First-principles data

We ran PET-OMAD-S (machine-learned potential) on K2Na3Cl5 (space group I4/mmm) and found that its lowest zone-center optical phonon frequency (negative if imaginary) is 39.88 cm-1.

When NiCuAl (space group I4mm) is calculated with DFT-PBEsol, the lowest zone-center optical phonon frequency (negative if imaginary) is 208.8 cm-1.

When PdSeS (space group P21/c) is calculated with PET-OMAD-S (machine-learned potential), the lowest zone-center optical phonon frequency (negative if imaginary) is 22.26 cm-1.

When RhCuAl2 (space group C2/m) is calculated with PET-MAD-S 1.6 (machine-learned potential), the lowest zone-center optical phonon frequency (negative if imaginary) is 143.2 cm-1.

We ran PET-OMat-S (machine-learned potential) on TiMoSi2 (space group P21/m) (remark: doubtful: it relaxed to a cell whose proportions differ from the given one's by over 8%) and found that its lowest zone-center optical phonon frequency (negative if imaginary) is 156.2 cm-1.

When Mg3Zn2O5 (space group C2/m) is calculated with SevenNet-l3i5 (machine-learned potential), the lowest zone-center optical phonon frequency (negative if imaginary) is 129.5 cm-1.

We ran PET-MAD-S 1.6 (machine-learned potential) on HfTiGe2 (space group Amm2) and found that its lowest zone-center optical phonon frequency (negative if imaginary) is 54.94 cm-1.

We ran DFT-PBEsol on WCrSi4 (space group C2/m) and found that its lowest zone-center optical phonon frequency (negative if imaginary) is 190.8 cm-1.

When Zn4S3Te (space group P3m1) is calculated with Stillinger-Weber (force field), the lowest zone-center optical phonon frequency (negative if imaginary) is 55.23 cm-1.

When GdYN2 (space group P4/mmm) is calculated with MACE-MPA-0 (machine-learned potential), the lowest zone-center optical phonon frequency (negative if imaginary) is 129.2 cm-1.

We ran SevenNet-l3i5 (machine-learned potential) on TiIrO4 (space group Cmmm) and found that its lowest zone-center optical phonon frequency (negative if imaginary) is 104.1 cm-1.

When CeLaAl2Si2 (space group Imm2) is calculated with PET-OMat-S (machine-learned potential), the lowest zone-center optical phonon frequency (negative if imaginary) is 103.6 cm-1.

We ran MACE-MPA-0 (machine-learned potential) on RhCo (space group P63/mmc) and found that its lowest zone-center optical phonon frequency (negative if imaginary) is 88.22 cm-1.

We ran MACE-MPA-0 (machine-learned potential) on Al4SiO8 (space group C2/m) and found that its lowest zone-center optical phonon frequency (negative if imaginary) is 174.9 cm-1.

When CsTlClBr (space group P4mm) is calculated with PET-OMAD-S (machine-learned potential), the lowest zone-center optical phonon frequency (negative if imaginary) is 21.47 cm-1.

We ran MEAM (force field) on MnFe6 (space group C2/m) and found that its lowest zone-center optical phonon frequency (negative if imaginary) is 155.3 cm-1.